r²SCAN gives Na3Sm3HfS8 in R-3m a nearest neighbours (Hf–S) of 2.58 Å, a nearest neighbours (Sm–S) of 2.78 Å and a nearest neighbours (Na–S) of 2.91 Å.
r²SCAN gives PrY3V4O16 in C222 a nearest neighbours (V–O) of 1.70 Å, a nearest neighbours (Y–O) of 2.29 Å and a nearest neighbours (Pr–O) of 2.41 Å.